{"compound": "the reaction SiCl2I2* → SiClI2* + Cl* on Si-terminated HfSi(210) (axes b < c < a)", "method": "rev-vdW-DF2", "remark": "it probably has a faster way to split", "Si-Cl bond length in the transition state (breaking bond) [Å]": 2.71, "TS imaginary mode frequency with a frozen slab (absolute value) [cm^-1]": 57, "q_ads(TS), net Bader charge [e]": -1.13, "zero-point energy correction to the forward activation energy [eV]": -0.02}